DFT results

| Formula | Space group | Case | Method | Remark | Result |
|---|---|---|---|---|---|
| bare tungsten(110) | - | reaction MoCl5 → MoCl5* (between the inhibitors) at a full inhibitor layer of 1-hexene (bound by BuCHCH2 → C6H11* + ½ H2; 3.4 per nm²), surface cell area 1.48 nm², p = 10 Pa | transition-state theory on optB88-vdW//r2SCAN+rVV10 | not checked against measurements; from a constrained structure, not a true saddle; the adsorbed precursor is ionized, so this holds only at about one per cell; the inhibitors move aside, over an unknown barrier; the top may be a constrained point on the way into the layer; with estimated vibrations | lg(r_net / s⁻¹) per site, competing pathways excluded, T = 250 °C 3.2; lg(r_net / s⁻¹) per site, competing pathways excluded, T = 400 °C 4.1; lg(r_net / s⁻¹) per site, competing pathways excluded, T = 550 °C 4.0 |
| gaseous SnHI2 | - | name: hydridodiiodotin | ωB97M-V//ωB97X-D3(BJ) | not checked against measurements | VIE 8.32 eV; adiabatic ionization energy (AIE) 7.62 eV; AEA 3.35 eV |
| C | Fd-3m | Au on C's site | r2SCAN with HSE06 band edges | - | E_ZPL (electron capture, initial charge +1) 3.44 eV; Franck–Condon shift for electron capture at charge +1 0.13 eV; mean phonon energy ħω for electron capture at q = +1 116 meV; lower bound on the Huang–Rhys factor S for electron capture in charge state +1 1.1; classical barrier height E_b for radiationless electron capture at defect charge +1 20.82 eV; full width at half maximum of the emission band at room temperature for electron capture at charge +1 0.29 eV |
| BO_ads → B_ads + O_ads on CoSi₂(111), Si-terminated | - | - | r2SCAN+rVV10//rev-vdW-DF2 | not checked against measurements | ΔE_rxn (species adsorbed separately) 1.45 eV |
| clean Si(001)-2×1 | - | reaction AsH3(g) → AsH2* + H* (dissociative adsorption; AsH2 goes to the Si atom and H to the Ge atom) at neighbouring atoms of two dimers in one row (bare Si and bare Ge), 2.36 nm² cell | HSE06-D3(BJ)//r2SCAN+rVV10 | not checked against measurements; a state with two lone dangling bonds may have a lower, spin-polarized form | product energy referenced to the separated reactants -1.99 eV |
| the reaction CH3N* → CH2N* + H* on Al/Rh-terminated RhAl(110) | - | - | optB88-vdW//rev-vdW-DF2 | not checked against measurements | ΔE_rxn (species adsorbed separately) 0.14 eV |
| gas-phase reaction SiH3(OiPr) → SiH3(OH) + propene | - | - | transition-state theory on CCSD(T)//PBE0-D3(BJ) | not checked against measurements | base-10 logarithm of the high-pressure limiting rate constant (in s⁻¹) at 200 °C -15.0; base-10 logarithm of the high-pressure limiting rate constant (in s⁻¹) at 300 °C -10.0; base-10 logarithm of the high-pressure limiting rate constant (in s⁻¹) at 400 °C -6.4 |
| amorphous InGaZnO4 of low density (4.75 g/cm³) | - | O atom (bonded to 1 In and 2 Ga; 2.97 Å from the defect) at an O vacancy (charge 0; the missing O was bonded to 1 In and 1 Ga; nearest metals In at 1.6 Å, Ga at 1.6 Å, In at 3.2 Å, Zn at 3.6 Å and Ga at 3.8 Å) | LAK on r2SCAN geometries | such values missed their lab check; a learned potential made the glass | ¹⁷O quadrupole coupling C_Q (eQV_zz/h) 5.78 MHz |